First-principles data

According to GGA-PBEsol, niningerite (MgS) (-1% [001] uniaxial strain) has a lowest optical phonon at the zone centre (negative if imaginary) of 237.7 cm⁻¹, a mean electronic relative permittivity of 5.479, a long-wavelength refractive index (mean over directions) of 2.341 and a birefringence (extraordinary less ordinary index) of -0.006. Experiment gives unstrained MgS (halite structure, Fm-3m) a refractive index of 2.27 (at 589 nm). Experiment gives unstrained MgS (rock-salt, Fm-3m) an electronic permittivity of 5.11.